With r²SCAN, we obtain for AlCuIrCa₂ [Imm2] a shear modulus of 34.7 GPa, a modulus of elasticity of 89.8 GPa, a Poisson's ratio σ of 0.29, a mass density of 5.83 g/cm³, a hydrostatic bulk modulus of 71.3 GPa and an AU of 0.25. Calculations on Bi2Ga2Cr2O9 [Pbam] with r2SCAN+U yield a shear modulus of 57.0 GPa, a modulus of elasticity of 145 GPa, a Poisson's ratio σ of 0.27, a mass density of 6.83 g/cm³, a hydrostatic bulk modulus of 105 GPa and an AU of 0.51. With r2SCAN+rVV10, we obtain for C₁₄H₁₀CoN₆O₄ [Cc] a shear modulus of 5.6 GPa, a modulus of elasticity of 15.5 GPa, a Poisson's ratio σ of 0.37, a mass density of 1.70 g/cm³, a hydrostatic bulk modulus of 20.0 GPa and an AU of 1.8. With r²SCAN, we obtain for GaRh₄Mg₂Si [P4/mmm] a shear modulus of 97.8 GPa, a modulus of elasticity of 250 GPa, a Poisson's ratio σ of 0.28, a mass density of 8.58 g/cm³, a hydrostatic bulk modulus of 187 GPa and an AU of 0.01. Calculations on Pt₃NiFe₄ [C2/m] with r²SCAN yield a shear modulus of 82.1 GPa, a modulus of elasticity of 218 GPa, a Poisson's ratio σ of 0.33, a mass density of 13.5 g/cm³, a hydrostatic bulk modulus of 210 GPa and an AU of 1.0. With r2SCAN+rVV10, we obtain for TiHf₂S₆ [C2/m] a shear modulus of 27.7 GPa, a modulus of elasticity of 67.3 GPa, a Poisson's ratio σ of 0.22, a mass density of 5.15 g/cm³, a hydrostatic bulk modulus of 30.3 GPa and an AU of 5.3. With r²SCAN, we obtain for SnInPd₆ [P4/mmm] a shear modulus of 44.5 GPa, a modulus of elasticity of 122 GPa, a Poisson's ratio σ of 0.38, a mass density of 11.3 g/cm³, a hydrostatic bulk modulus of 164 GPa and an AU of 2.0. Calculations on ScNiIn5 [P4/mmm] with r²SCAN yield a shear modulus of 24.8 GPa, a modulus of elasticity of 66.9 GPa, a Poisson's ratio σ of 0.35, a mass density of 7.58 g/cm³, a hydrostatic bulk modulus of 74.5 GPa and an AU of 1.3.